Relaxed structures from a DFT study of Mg on Si's site at the Si core of the basal 90° Shockley partial in SiC (P63mc)

They can include metastable forms and reference structures, such as a clean host or a free molecule. Learned potentials proposed many of the starting structures, and made any amorphous part.

The defect in the dipole's cell (C448MgSi447), relaxed in r2SCAN:
896
Lattice="19.5527 -20.1928 -1.5565 17.7566 20.1928 1.5522 0 0 12.3107" pbc="T T T"
C 8.889 -5.501 -0.065
C 17.572 -17.962 -0.018
Si 19.366 -17.341 -0.012
C 19.454 -15.449 -0.013
Si 15.941 -14.789 -0.013
Si 21.243 -14.825 -0.013
C 15.974 -12.899 -0.013
C 21.284 -12.923 -0.014
Si 14.211 -12.263 -0.013
Si 19.513 -12.288 -0.013
Si 24.853 -12.314 -0.021
C 14.208 -10.391 -0.013
C 19.521 -10.395 -0.012
C 24.865 -10.403 -0.015
Si 12.431 -9.784 -0.016
Si 17.744 -9.763 -0.012
Si 23.084 -9.76 -0.013
Si 28.433 -9.765 -0.018
C 12.413 -7.91 -0.02
C 17.721 -7.87 -0.01
C 23.075 -7.849 -0.009
C 28.44 -7.837 -0.011
Si 8.883 -7.35 -0.037
Si 14.172 -7.278 -0.013
Si 19.491 -7.241 -0.009
Si 24.858 -7.206 -0.009
Si 30.231 -7.206 -0.019
C 14.131 -5.401 -0.009
C 19.438 -5.351 -0.006
C 24.83 -5.295 -0.003
C 30.251 -5.287 -0.024
Si 10.644 -4.884 -0.02
Si 5.407 -4.811 -0.023
Si 15.875 -4.746 -0.005
Si 21.204 -4.71 -0.006
Si 32.069 -4.683 -0.015
Si 26.622 -4.628 0.019
C 10.653 -3.053 -0.009
C 5.488 -2.925 -0.02
C 15.776 -2.855 0.003
C 21.093 -2.814 -0.005
C 32.138 -2.772 -0.02
Si 13.99 -2.252 0.004
Si 3.787 -2.238 0.009
Si 19.272 -2.201 -0.001
Si 24.693 -2.143 0.02
Si 30.337 -2.107 -0.034
C 13.789 -0.365 0.029
C 19.069 -0.315 0.005
C 24.411 -0.253 0.008
C 35.999 -0.301 -0.007
C 26.573 -2.698 0.071
C 4.052 -0.346 0.069
Si 5.93 0.243 0.121
Si 11.994 0.23 0.071
Si 9.407 0.205 1.201
C 8.071 -3.026 1.361
C 8.97 2.095 1.412
C 20.228 -17.98 1.529
C 22.119 -15.467 1.527
C 16.807 -15.429 1.525
Si 23.92 -14.853 1.52
Si 18.584 -14.807 1.525
C 13.33 -12.872 1.525
C 18.625 -12.911 1.525
C 23.954 -12.942 1.52
Si 16.859 -12.277 1.525
Si 22.179 -12.298 1.524
C 11.551 -10.403 1.524
C 16.862 -10.394 1.526
C 22.191 -10.398 1.526
C 27.54 -10.413 1.521
Si 9.774 -9.802 1.521
Si 15.086 -9.77 1.526
Si 20.409 -9.763 1.527
Si 25.76 -9.76 1.524
C 9.765 -7.938 1.509
C 15.064 -7.887 1.525
C 20.391 -7.863 1.53
C 25.76 -7.839 1.529
Si 11.53 -7.32 1.524
Si 16.825 -7.254 1.529
Si 22.167 -7.231 1.53
Si 27.546 -7.194 1.532
C 6.255 -5.454 1.514
C 11.509 -5.46 1.528
C 16.774 -5.368 1.533
C 22.119 -5.335 1.533
C 27.549 -5.274 1.544
Si 8.028 -4.875 1.455
Si 13.242 -4.784 1.529
Si 18.528 -4.726 1.534
Si 23.894 -4.687 1.534
Si 29.37 -4.65 1.528
C 2.884 -2.87 1.539
C 13.168 -2.893 1.542
C 18.416 -2.833 1.538
C 23.786 -2.787 1.538
C 29.421 -2.747 1.529
Si 6.371 -2.357 1.525
Si 11.396 -2.309 1.526
Si 16.613 -2.216 1.544
Si 21.95 -2.185 1.537
Si 33.097 -2.167 1.523
C 1.34 -0.316 1.548
C 21.725 -0.297 1.535
C 33.332 -0.274 1.497
Si 19.91 0.328 1.541
Si 35.145 0.34 1.521
C 3.352 2.193 1.549
C 19.743 2.219 1.544
Si 5.181 2.795 1.542
Si 10.756 2.757 1.515
Si 16.161 2.822 1.547
Si 21.488 2.867 1.544
Si 31.849 2.907 1.54
C 5.249 4.695 1.534
C 10.691 4.659 1.53
C 16.073 4.713 1.543
C 21.408 4.747 1.545
C 31.924 4.792 1.539
Si 7.057 5.306 1.507
Si 12.473 5.316 1.539
Si 17.844 5.355 1.543
Si 23.161 5.397 1.548
Si 28.434 5.468 1.541
C 7.078 7.226 1.525
C 12.446 7.226 1.54
C 17.801 7.251 1.543
C 23.125 7.277 1.544
C 28.429 7.332 1.54
Si 10.656 7.852 1.536
Si 16.016 7.871 1.542
Si 21.348 7.885 1.543
Si 26.655 7.92 1.544
C 10.659 9.77 1.54
C 16.008 9.765 1.542
C 21.331 9.764 1.541
C 26.645 9.781 1.536
Si 14.23 10.403 1.542
Si 19.56 10.396 1.542
Si 24.869 10.386 1.538
C 14.25 12.311 1.544
C 19.572 12.287 1.542
C 24.866 12.253 1.533
Si 16.038 12.932 1.544
Si 21.347 12.899 1.54
C 16.091 14.827 1.547
C 21.387 14.782 1.541
Si 17.887 15.451 1.547
Si 16.246 17.997 1.55
Si 27.609 -2.096 1.629
C 11.157 -0.419 1.592
C 16.399 -0.33 1.56
Si 3.148 0.302 1.565
Si 14.575 0.286 1.584
Si 29.842 0.439 1.552
Si 25.046 0.505 1.553
C 14.389 2.179 1.551
C 24.981 2.324 1.561
C 30.068 2.318 1.553
Si 26.737 2.97 1.569
C 26.673 4.843 1.575
C 17.996 17.348 1.553
C 6.744 -0.522 1.757
C 27.956 -0.277 1.895
C 8.277 -0.526 2.47
Si 8.807 -2.356 2.904
Si 8.883 -7.337 3.043
C 8.878 -5.476 3.018
Si 10.617 -4.828 3.049
C 30.762 -0.236 3.008
Si 32.53 0.372 3.043
Si 7.943 2.718 2.97
C 7.956 4.64 3.025
C 17.572 -17.962 3.06
Si 19.364 -17.34 3.065
C 19.453 -15.448 3.064
Si 15.952 -14.777 3.065
Si 21.241 -14.824 3.064
C 15.979 -12.892 3.065
C 21.283 -12.922 3.063
Si 14.211 -12.27 3.066
Si 19.512 -12.288 3.065
Si 24.855 -12.316 3.057
C 14.209 -10.398 3.065
C 19.521 -10.396 3.066
C 24.867 -10.404 3.062
Si 12.434 -9.789 3.062
Si 17.743 -9.765 3.066
Si 23.084 -9.762 3.065
Si 28.433 -9.764 3.062
C 12.419 -7.92 3.058
C 17.72 -7.872 3.068
C 23.074 -7.852 3.069
C 28.441 -7.836 3.07
Si 14.174 -7.279 3.062
Si 19.489 -7.243 3.069
Si 24.855 -7.21 3.069
Si 30.231 -7.205 3.071
C 14.134 -5.402 3.064
C 19.436 -5.352 3.073
C 24.824 -5.303 3.073
C 30.254 -5.285 3.078
Si 5.407 -4.817 3.063
Si 15.875 -4.744 3.072
Si 21.2 -4.712 3.073
Si 32.077 -4.691 3.07
Si 26.611 -4.639 3.079
C 5.494 -2.939 3.071
C 10.575 -2.933 3.056
C 15.773 -2.851 3.08
C 21.085 -2.817 3.075
C 32.161 -2.792 3.074
C 26.543 -2.719 3.092
Si 3.782 -2.248 3.078
Si 13.981 -2.246 3.086
Si 19.268 -2.201 3.077
Si 24.673 -2.157 3.068
Si 30.38 -2.106 3.063
C 13.703 -0.364 3.141
C 3.97 -0.35 3.108
C 19.059 -0.315 3.074
C 24.389 -0.268 3.065
C 35.992 -0.3 3.068
Si 5.764 0.24 3.145
Si 0.497 0.322 3.089
Si 17.255 0.312 3.087
Si 22.534 0.359 3.075
C 6.068 2.13 3.066
C 11.666 2.121 3.086
C 17.08 2.205 3.083
C 22.376 2.244 3.085
C 32.702 2.262 3.071
Si 2.485 2.83 3.09
Si 13.458 2.783 3.09
Si 18.835 2.843 3.08
Si 24.103 2.917 3.113
Si 34.48 2.874 3.072
Si 29.281 3.016 3.101
C 13.381 4.681 3.08
C 18.748 4.73 3.081
C 24.046 4.787 3.093
C 29.305 4.866 3.082
Si 9.761 5.278 3.064
Si 15.161 5.336 3.082
Si 20.508 5.373 3.082
Si 25.796 5.447 3.099
Si 31.074 5.447 3.079
C 9.76 7.206 3.074
C 15.125 7.239 3.081
C 20.467 7.261 3.081
C 25.773 7.314 3.087
Si 7.979 7.86 3.068
Si 13.335 7.861 3.08
Si 18.687 7.878 3.081
Si 23.999 7.904 3.082
Si 29.313 7.926 3.079
C 13.333 9.767 3.081
C 18.674 9.765 3.08
C 23.985 9.771 3.077
Si 11.553 10.419 3.079
Si 16.9 10.4 3.081
Si 22.213 10.391 3.079
C 11.566 12.344 3.082
C 16.918 12.299 3.082
C 22.217 12.271 3.078
Si 18.699 12.919 3.082
Si 23.99 12.87 3.072
Si 13.363 12.955 3.081
C 18.75 14.809 3.084
C 13.403 14.857 3.081
Si 20.536 15.428 3.082
Si 15.214 15.471 3.084
C 15.313 17.371 3.085
Si 18.906 17.98 3.092
Si 11.824 0.221 3.187
C 27.544 2.386 3.164
Si 27.847 0.572 3.524
Si 8.339 0.214 4.293
C 8.056 -3.005 4.495
Si 29.957 0.55 4.502
C 8.797 2.081 4.502
C 20.228 -17.978 4.603
Si 22.036 -17.36 4.608
C 22.119 -15.465 4.601
C 16.807 -15.431 4.603
Si 23.919 -14.852 4.595
Si 18.585 -14.808 4.605
C 13.325 -12.882 4.604
C 18.624 -12.912 4.604
C 23.954 -12.941 4.595
Si 16.859 -12.278 4.605
Si 22.179 -12.298 4.601
C 11.552 -10.403 4.6
C 16.861 -10.394 4.605
C 22.191 -10.398 4.604
C 27.539 -10.416 4.597
Si 9.775 -9.802 4.595
Si 15.086 -9.769 4.603
Si 20.409 -9.763 4.605
Si 25.761 -9.76 4.602
C 9.766 -7.939 4.582
C 15.063 -7.886 4.603
C 20.391 -7.862 4.608
C 25.76 -7.838 4.608
Si 11.529 -7.318 4.588
Si 16.825 -7.253 4.606
Si 22.168 -7.229 4.608
Si 27.544 -7.188 4.611
C 6.256 -5.46 4.595
C 11.508 -5.453 4.581
C 16.773 -5.368 4.61
C 22.121 -5.331 4.612
C 27.532 -5.256 4.623
Si 8.02 -4.866 4.554
Si 13.249 -4.794 4.604
Si 18.527 -4.726 4.612
Si 23.899 -4.683 4.614
Si 29.332 -4.607 4.606
C 2.887 -2.864 4.619
C 13.184 -2.914 4.614
C 18.414 -2.832 4.616
C 23.799 -2.78 4.616
C 29.324 -2.63 4.604
Si 11.416 -2.362 4.626
Si 6.374 -2.298 4.607
Si 16.614 -2.215 4.619
Si 21.947 -2.181 4.614
Si 33.117 -2.172 4.601
C 1.354 -0.317 4.637
C 16.411 -0.329 4.625
C 21.689 -0.298 4.598
C 33.347 -0.278 4.591
Si 14.6 0.288 4.641
Si 19.89 0.328 4.611
Si 35.15 0.34 4.607
Si 25.108 0.384 4.648
C 3.366 2.188 4.632
C 14.404 2.181 4.623
C 19.729 2.22 4.619
C 24.966 2.281 4.646
C 30.149 2.4 4.623
Si 10.686 2.684 4.598
Si 5.201 2.781 4.626
Si 16.168 2.825 4.622
Si 21.472 2.866 4.622
Si 31.895 2.945 4.617
C 10.658 4.619 4.609
C 5.256 4.685 4.614
C 16.078 4.714 4.62
C 21.4 4.75 4.62
C 26.664 4.844 4.647
C 31.944 4.817 4.616
Si 7.064 5.292 4.586
Si 12.456 5.295 4.616
Si 17.846 5.357 4.62
Si 23.149 5.412 4.623
Si 28.429 5.457 4.628
C 7.081 7.218 4.602
C 12.438 7.215 4.617
C 17.803 7.251 4.62
C 23.119 7.287 4.619
C 28.428 7.325 4.621
Si 10.654 7.853 4.613
Si 16.017 7.871 4.619
Si 21.344 7.889 4.62
Si 26.653 7.92 4.622
C 10.659 9.77 4.616
C 16.008 9.766 4.619
C 21.329 9.767 4.618
C 26.645 9.78 4.613
Si 14.23 10.406 4.618
Si 19.558 10.397 4.619
Si 24.87 10.387 4.615
C 14.25 12.313 4.619
C 19.57 12.287 4.62
C 24.867 12.258 4.61
Si 16.039 12.932 4.62
Si 21.346 12.899 4.618
C 16.091 14.828 4.621
C 21.386 14.78 4.619
Si 17.887 15.453 4.623
C 17.996 17.351 4.629
Si 16.244 17.997 4.625
Si 27.367 -2.07 4.672
C 6.593 -0.402 4.687
Si 3.175 0.298 4.664
Si 26.677 2.985 4.674
C 11.028 -0.532 4.837
C 26.86 -0.241 4.838
C 9.484 -0.553 5.512
Si 8.974 -2.384 5.969
C 17.58 -17.963 6.138
Si 19.37 -17.341 6.144
C 19.456 -15.448 6.142
Si 15.942 -14.791 6.141
Si 21.244 -14.825 6.142
C 15.972 -12.9 6.142
C 21.284 -12.923 6.141
Si 14.208 -12.269 6.141
Si 19.514 -12.288 6.142
Si 24.853 -12.314 6.134
C 14.207 -10.395 6.14
C 19.521 -10.396 6.143
C 24.865 -10.404 6.14
Si 12.431 -9.783 6.139
Si 17.744 -9.763 6.143
Si 23.084 -9.761 6.143
Si 28.434 -9.768 6.136
C 12.413 -7.91 6.135
C 17.721 -7.87 6.145
C 23.074 -7.85 6.147
C 28.444 -7.843 6.141
Si 8.883 -7.35 6.118
Si 14.172 -7.277 6.142
Si 19.489 -7.242 6.147
Si 24.857 -7.207 6.148
Si 30.234 -7.21 6.134
C 8.889 -5.501 6.091
C 14.131 -5.401 6.147
C 30.259 -5.294 6.128
Si 10.644 -4.884 6.135
Si 5.407 -4.811 6.132
Si 32.078 -4.691 6.139
C 10.653 -3.053 6.146
C 5.487 -2.925 6.135
C 32.161 -2.786 6.133
Si 30.375 -2.109 6.121
C 24.224 -0.267 6.134
C 36.001 -0.302 6.143
C 30.672 -0.219 6.073
Si 22.485 0.35 6.149
Si 32.504 0.373 6.118
C 11.694 2.122 6.142
Si 7.954 2.722 6.089
C 7.96 4.643 6.124
Si 9.761 5.281 6.144
Si 7.979 7.859 6.144
C 19.435 -5.351 6.15
C 24.827 -5.297 6.155
Si 15.876 -4.745 6.15
Si 21.199 -4.71 6.151
Si 26.617 -4.632 6.183
C 15.778 -2.854 6.159
C 21.082 -2.814 6.153
C 26.559 -2.7 6.239
Si 13.992 -2.252 6.16
Si 3.786 -2.238 6.164
Si 19.266 -2.198 6.156
Si 24.64 -2.126 6.181
C 13.791 -0.364 6.185
C 4.05 -0.345 6.224
C 19.054 -0.312 6.159
Si 11.995 0.23 6.227
Si 0.492 0.323 6.163
Si 17.244 0.312 6.169
C 6.099 2.139 6.182
C 17.074 2.204 6.164
C 22.349 2.245 6.157
C 32.705 2.26 6.15
C 27.515 2.359 6.221
Si 13.471 2.795 6.154
Si 18.831 2.842 6.162
Si 24.068 2.938 6.162
Si 34.484 2.871 6.154
Si 29.27 2.955 6.172
C 13.387 4.688 6.156
C 18.747 4.729 6.16
C 24.031 4.806 6.157
C 29.295 4.828 6.165
Si 15.165 5.338 6.157
Si 20.507 5.373 6.161
Si 31.066 5.432 6.156
Si 25.785 5.452 6.175
C 9.761 7.208 6.151
C 15.127 7.24 6.158
C 20.467 7.262 6.159
C 25.771 7.318 6.163
Si 13.337 7.859 6.155
Si 18.686 7.878 6.159
Si 23.996 7.905 6.159
Si 29.312 7.928 6.157
C 13.335 9.765 6.156
C 18.673 9.765 6.159
C 23.984 9.772 6.154
Si 11.556 10.413 6.155
Si 16.899 10.4 6.158
Si 22.212 10.391 6.157
C 11.573 12.331 6.158
C 16.917 12.299 6.159
C 22.216 12.271 6.156
Si 13.367 12.95 6.159
Si 18.698 12.92 6.159
Si 23.99 12.868 6.151
C 13.413 14.85 6.161
C 18.75 14.81 6.161
Si 20.536 15.431 6.161
Si 15.219 15.468 6.162
C 15.326 17.367 6.164
Si 18.908 17.981 6.171
Si 5.93 0.243 6.276
Si 27.164 0.542 6.533
Si 9.407 0.205 7.356
C 8.07 -3.026 7.516
Si 8.028 -4.875 7.611
Si 25.072 0.536 7.587
C 8.97 2.095 7.567
C 20.229 -17.98 7.687
C 22.12 -15.467 7.683
C 16.809 -15.429 7.678
Si 23.92 -14.854 7.676
Si 18.586 -14.807 7.679
C 13.329 -12.874 7.68
C 18.625 -12.911 7.68
C 23.954 -12.942 7.675
Si 16.859 -12.277 7.679
Si 22.179 -12.298 7.679
C 11.552 -10.401 7.678
C 16.862 -10.394 7.68
C 22.191 -10.398 7.681
C 27.541 -10.415 7.675
Si 9.774 -9.802 7.676
Si 15.086 -9.77 7.679
Si 20.409 -9.763 7.683
Si 25.76 -9.762 7.679
C 9.765 -7.937 7.664
C 15.064 -7.887 7.679
C 20.39 -7.863 7.685
C 25.761 -7.841 7.684
Si 11.53 -7.32 7.679
Si 16.825 -7.253 7.684
Si 22.166 -7.23 7.686
Si 27.551 -7.202 7.683
C 6.255 -5.454 7.669
C 11.509 -5.459 7.684
C 16.774 -5.368 7.689
C 22.116 -5.335 7.69
C 27.56 -5.292 7.689
Si 13.242 -4.783 7.685
Si 18.528 -4.725 7.691
Si 23.89 -4.683 7.692
Si 29.384 -4.666 7.682
C 2.884 -2.87 7.695
C 13.169 -2.893 7.698
C 18.417 -2.83 7.697
C 23.769 -2.79 7.699
C 29.457 -2.769 7.679
Si 6.37 -2.357 7.68
Si 11.397 -2.309 7.681
Si 16.614 -2.215 7.702
Si 21.938 -2.177 7.696
Si 33.113 -2.173 7.678
Si 27.663 -2.108 7.74
C 11.158 -0.419 7.748
C 1.337 -0.316 7.704
C 16.402 -0.329 7.721
C 21.679 -0.295 7.696
C 33.358 -0.279 7.655
Si 3.147 0.302 7.721
Si 14.577 0.286 7.742
Si 19.893 0.328 7.702
Si 35.157 0.338 7.678
Si 29.943 0.395 7.655
C 3.351 2.193 7.704
C 14.389 2.179 7.707
C 19.73 2.221 7.701
C 30.091 2.291 7.702
C 24.912 2.392 7.707
Si 5.181 2.795 7.698
Si 10.756 2.757 7.67
Si 16.162 2.822 7.704
Si 21.473 2.867 7.701
Si 31.862 2.899 7.692
Si 26.664 3.004 7.747
C 5.249 4.695 7.689
C 10.691 4.659 7.685
C 16.074 4.712 7.699
C 21.4 4.75 7.701
C 31.924 4.786 7.693
C 26.666 4.859 7.718
Si 7.057 5.305 7.662
Si 12.473 5.315 7.694
Si 17.845 5.355 7.7
Si 23.15 5.407 7.706
Si 28.428 5.468 7.698
C 7.078 7.226 7.68
C 12.447 7.225 7.695
C 17.803 7.25 7.698
C 23.12 7.286 7.7
C 28.428 7.332 7.694
Si 10.657 7.851 7.691
Si 16.016 7.87 7.698
Si 21.345 7.888 7.699
Si 26.652 7.925 7.698
C 10.66 9.768 7.694
C 16.008 9.765 7.697
C 21.329 9.766 7.696
C 26.645 9.785 7.69
Si 14.23 10.402 7.697
Si 19.559 10.397 7.697
Si 24.868 10.386 7.693
C 14.25 12.309 7.698
C 19.57 12.288 7.698
C 24.865 12.254 7.688
Si 16.039 12.931 7.699
Si 21.346 12.9 7.695
C 16.092 14.825 7.7
C 21.387 14.782 7.696
Si 17.888 15.451 7.702
C 17.999 17.348 7.707
Si 16.249 17.996 7.703
C 28.195 -0.252 7.82
C 6.744 -0.522 7.912
C 8.277 -0.526 8.625
Si 8.807 -2.356 9.06
Si 7.943 2.718 9.126
C 17.569 -17.962 9.22
Si 19.363 -17.34 9.223
C 19.452 -15.448 9.22
Si 15.953 -14.775 9.217
Si 21.241 -14.824 9.22
C 15.981 -12.891 9.219
C 21.282 -12.922 9.218
Si 14.214 -12.266 9.219
Si 19.512 -12.288 9.22
Si 24.855 -12.316 9.212
C 14.21 -10.394 9.218
C 19.521 -10.395 9.222
C 24.867 -10.405 9.218
Si 12.434 -9.788 9.217
Si 17.743 -9.764 9.221
Si 23.084 -9.762 9.22
Si 28.434 -9.766 9.217
C 12.419 -7.92 9.213
C 17.721 -7.871 9.223
C 23.074 -7.852 9.223
C 28.442 -7.84 9.225
Si 8.883 -7.337 9.199
Si 14.174 -7.279 9.217
Si 19.49 -7.241 9.224
Si 24.855 -7.211 9.223
Si 30.234 -7.211 9.227
C 8.878 -5.476 9.174
C 14.134 -5.402 9.22
C 19.437 -5.351 9.229
C 24.826 -5.305 9.224
C 30.261 -5.296 9.233
Si 5.407 -4.817 9.218
Si 10.617 -4.828 9.204
Si 15.875 -4.744 9.227
Si 21.202 -4.709 9.23
Si 26.618 -4.651 9.209
Si 32.083 -4.697 9.225
C 5.493 -2.939 9.227
C 10.575 -2.934 9.211
C 15.773 -2.85 9.237
C 21.088 -2.814 9.239
C 32.177 -2.801 9.228
C 26.564 -2.75 9.187
Si 3.781 -2.247 9.234
Si 13.982 -2.245 9.242
Si 19.271 -2.199 9.239
Si 24.688 -2.12 9.199
Si 30.405 -2.116 9.219
C 19.066 -0.314 9.246
C 35.99 -0.3 9.232
C 24.36 -0.237 9.161
C 30.81 -0.248 9.165
Si 0.496 0.322 9.248
Si 22.553 0.359 9.206
Si 32.555 0.366 9.204
C 6.068 2.13 9.221
C 11.667 2.121 9.242
C 17.081 2.205 9.243
C 22.361 2.248 9.24
C 32.712 2.26 9.226
Si 2.485 2.83 9.246
Si 13.458 2.783 9.246
Si 18.836 2.843 9.241
Si 34.485 2.874 9.227
Si 29.279 3.006 9.233
C 7.956 4.64 9.18
C 13.382 4.681 9.236
C 18.749 4.729 9.24
C 29.304 4.86 9.229
Si 9.761 5.277 9.219
Si 15.162 5.335 9.238
Si 20.509 5.373 9.241
Si 31.073 5.444 9.232
C 9.76 7.206 9.229
C 15.126 7.238 9.237
C 20.468 7.262 9.239
C 25.77 7.326 9.237
Si 7.979 7.859 9.223
Si 13.336 7.86 9.236
Si 18.687 7.878 9.237
Si 23.996 7.908 9.239
Si 29.314 7.929 9.233
C 13.334 9.766 9.236
C 18.674 9.765 9.236
C 23.982 9.774 9.233
Si 11.554 10.416 9.234
Si 16.899 10.4 9.236
Si 22.211 10.393 9.235
C 11.568 12.34 9.236
C 16.917 12.299 9.238
C 22.216 12.272 9.234
Si 18.698 12.919 9.237
Si 23.989 12.87 9.227
Si 13.365 12.951 9.236
C 18.75 14.809 9.24
C 13.409 14.851 9.237
Si 20.536 15.428 9.238
Si 15.218 15.468 9.239
C 15.324 17.366 9.24
Si 18.905 17.98 9.248
C 13.704 -0.364 9.297
C 3.969 -0.35 9.263
Si 5.764 0.24 9.3
Si 11.824 0.221 9.343
Si 17.259 0.312 9.251
C 27.532 2.381 9.272
Si 24.081 2.934 9.257
C 24.036 4.806 9.253
Si 25.786 5.462 9.251
Si 27.849 0.549 9.491
Si 8.339 0.214 10.447
C 26.823 -0.345 10.644
Si 29.952 0.568 10.602
C 9.766 -7.94 10.737
Si 11.529 -7.318 10.743
C 11.508 -5.454 10.737
Si 8.02 -4.866 10.71
C 8.056 -3.005 10.65
C 29.326 -2.641 10.743
Si 25.175 0.387 10.715
C 8.797 2.081 10.657
Si 7.064 5.292 10.742
C 20.226 -17.978 10.76
Si 22.035 -17.36 10.764
C 22.118 -15.465 10.757
C 16.804 -15.43 10.758
Si 23.919 -14.852 10.751
Si 18.583 -14.808 10.76
C 13.334 -12.867 10.759
C 18.624 -12.912 10.759
C 23.953 -12.941 10.751
Si 16.859 -12.277 10.76
Si 22.178 -12.298 10.756
C 11.552 -10.402 10.756
C 16.861 -10.393 10.761
C 22.191 -10.398 10.759
C 27.539 -10.415 10.753
Si 9.775 -9.803 10.751
Si 15.086 -9.768 10.758
Si 20.41 -9.762 10.76
Si 25.761 -9.76 10.757
C 15.063 -7.885 10.759
C 20.393 -7.86 10.763
C 25.76 -7.838 10.762
Si 16.825 -7.253 10.762
Si 22.171 -7.226 10.763
Si 27.544 -7.187 10.764
C 6.256 -5.46 10.751
C 16.773 -5.368 10.766
C 22.128 -5.327 10.766
C 27.532 -5.258 10.769
Si 13.248 -4.795 10.759
Si 18.528 -4.726 10.768
Si 23.909 -4.674 10.764
Si 29.333 -4.61 10.755
C 2.886 -2.864 10.775
C 13.183 -2.915 10.769
C 18.415 -2.833 10.774
C 23.825 -2.764 10.767
Si 11.415 -2.362 10.781
Si 6.375 -2.298 10.763
Si 16.615 -2.216 10.776
Si 21.97 -2.179 10.77
Si 33.112 -2.17 10.763
Si 27.356 -2.09 10.763
C 6.593 -0.402 10.842
C 1.354 -0.317 10.795
C 16.413 -0.33 10.785
C 21.748 -0.294 10.77
C 33.334 -0.276 10.769
Si 3.175 0.298 10.821
Si 14.601 0.288 10.798
Si 19.92 0.329 10.779
Si 35.144 0.341 10.774
C 3.366 2.188 10.788
C 14.405 2.181 10.78
C 19.739 2.219 10.781
C 24.983 2.285 10.771
C 30.146 2.411 10.762
Si 10.686 2.684 10.754
Si 5.201 2.781 10.782
Si 16.169 2.825 10.779
Si 21.482 2.864 10.778
Si 31.892 2.949 10.763
Si 26.697 2.996 10.817
C 10.658 4.619 10.765
C 5.256 4.685 10.769
C 16.078 4.714 10.776
C 21.405 4.748 10.782
C 31.947 4.821 10.768
C 26.665 4.862 10.776
Si 12.456 5.295 10.771
Si 17.847 5.357 10.777
Si 23.155 5.41 10.786
Si 28.432 5.465 10.777
C 7.081 7.218 10.758
C 12.439 7.215 10.772
C 17.803 7.251 10.776
C 23.122 7.286 10.781
C 28.431 7.332 10.772
Si 10.655 7.852 10.768
Si 16.017 7.871 10.775
Si 21.346 7.889 10.778
Si 26.654 7.92 10.776
C 10.659 9.769 10.772
C 16.008 9.766 10.775
C 21.329 9.766 10.774
C 26.645 9.781 10.769
Si 14.23 10.405 10.775
Si 19.559 10.397 10.775
Si 24.87 10.388 10.77
C 14.249 12.313 10.776
C 19.57 12.287 10.776
C 24.867 12.258 10.765
Si 16.038 12.932 10.777
Si 21.345 12.899 10.774
C 16.091 14.827 10.779
C 21.386 14.78 10.775
Si 17.887 15.452 10.78
C 17.997 17.351 10.786
Si 16.245 17.996 10.783
C 11.027 -0.532 10.992
C 9.484 -0.553 11.667
Si 8.974 -2.385 12.125
C 30.557 -0.201 12.249
Si 7.954 2.722 12.245
Si 0.491 0.323 12.321
Si 17.25 0.311 12.325
Si 22.559 0.363 12.315
Si 32.46 0.385 12.284
Mg 27.597 0.463 12.328
C 6.099 2.139 12.337
C 11.693 2.122 12.297
C 17.079 2.204 12.321
C 22.383 2.245 12.319
C 32.687 2.266 12.307
C 27.548 2.496 12.334
Si 13.47 2.795 12.309
Si 18.837 2.841 12.319
Si 24.114 2.912 12.299
Si 34.474 2.872 12.311
Si 29.268 3.004 12.311
C 7.96 4.643 12.28
C 13.386 4.688 12.311
C 18.749 4.728 12.317
C 24.051 4.784 12.32
C 29.322 4.869 12.314
Si 9.761 5.281 12.299
Si 15.164 5.339 12.312
Si 20.509 5.372 12.317
Si 25.803 5.441 12.329
Si 31.078 5.452 12.309
C 9.761 7.208 12.306
C 15.127 7.24 12.313
C 20.468 7.26 12.316
C 25.776 7.311 12.319
Si 7.979 7.859 12.3
Si 13.337 7.859 12.31
Si 18.687 7.878 12.315
Si 24.002 7.903 12.317
Si 29.316 7.928 12.311
C 13.335 9.765 12.312
C 18.674 9.765 12.314
C 23.986 9.771 12.311
Si 11.556 10.413 12.312
Si 16.899 10.4 12.314
Si 22.213 10.39 12.312
C 11.573 12.331 12.316
C 16.917 12.299 12.315
C 22.217 12.27 12.311
Si 18.699 12.919 12.315
Si 23.991 12.867 12.306
Si 13.366 12.95 12.317
C 18.75 14.81 12.317
C 13.411 14.851 12.321
Si 20.536 15.431 12.317
Si 15.218 15.469 12.319
C 15.322 17.368 12.323
Si 18.907 17.981 12.328
